We ran r2SCAN on a (210) slab of V6RuTl in Pm-3 and found that its E_vac − E_F is 4.30 eV.

We ran r2SCAN on a (11-1) slab of W2Al4Si in P2/m and found that its E_vac − E_F is 4.25 eV.

We ran r²SCAN+rVV10 on the (110) surface of Ba2As in I4/mmm and found that its E_vac − E_F is 2.11 eV.

When a (71-2) slab of InSn3Sb in C2/m is calculated with r²SCAN+rVV10, the E_vac − E_F is 4.36 eV.

When the (111) surface of Mn3Al in I4/mmm is calculated with r2SCAN, the E_vac − E_F is 4.24 eV.

We ran r2SCAN on a (001) slab of YCoRu in Imma and found that its E_vac − E_F is 3.24 eV.

When the (20-21) surface of CoRu in P63/mmc is calculated with r2SCAN, the E_vac − E_F is 4.65 eV.

We ran r2SCAN on a (100) slab of RbBa5Nb2Te10 in I422 and found that its E_vac − E_F is 3.38 eV.

We ran r2SCAN on the (210) surface of TiFeIrSi in F-43m and found that its E_vac − E_F is 4.19 eV.

When a (103) slab of RuOs2O6 in P42/mnm is calculated with r2SCAN, the E_vac − E_F is 5.07 eV.

We ran r2SCAN on a (221) slab of Ni2RhIn3 in Cmmm (no spin) and found that its E_vac − E_F is 4.29 eV.

When a (110) slab of TiCo2Be in Fm-3m (no spin) is calculated with r2SCAN, the E_vac − E_F is 4.52 eV.